Simulation summary

With a mean-field microkinetic model on RPBE//rev-vdW-DF2 (worse than guessing on published processes), we obtain for thermal ALD of W on W(110) from WH2Cp2, then NH3, then H2 (doses: 10 Pa for 2 s then 100 Pa for 10 s then 100 Pa for 10 s, with 5 s purges) (remark: this model missed its lab check; the precursor already loosens a ligand as it lands; the model has no sink for the precursor's carbon, so any that stays limits growth; saturation is unsure, as dense layers rebuild the surface; no growth of W, with solid C favoured; that may be false, as this functional puts deposition too far uphill) a net W growth per cycle at 100 °C of 0.00 atoms/nm², a net W growth per cycle at 200 °C of 0.00 atoms/nm² and a net W growth per cycle at 400 °C of 0.0058 atoms/nm².